Calculated properties

Compound & Symmetry & Theory & Remark & ω$_{max}$(Γ) [1/cm] \\
\hline
Sr2AgAl & P21/m & GGA-PBEsol & without LO-TO splitting & 242 \\
LaGa$_{2}$Al$_{4}$ & Cmmm, No. 65 & PET-OMAD-S (machine-learned potential) & without LO-TO splitting & 282 \\
Mn$_{2}$AlSi & P4/mmm, No. 123 & PET-OMat-S (machine-learned potential) & without LO-TO splitting & 347 \\
Hf2AgZn2 & P4/mbm & PET-OMat-S (machine-learned potential) & without LO-TO splitting & 236 \\
SrPtZn & P-6m2 & MACE-MPA-0 (machine-learned potential) & without LO-TO splitting & 177 \\
Co4PtNi4 & I4/mmm & PET-OMat-S (machine-learned potential) & without LO-TO splitting & 286 \\
Au5Cu4Ga2 & C2/m & GGA-PBEsol & without LO-TO splitting & 188 \\
Ni6Cu5Al & Immm & SevenNet-0 (machine-learned potential) & without LO-TO splitting & 327 \\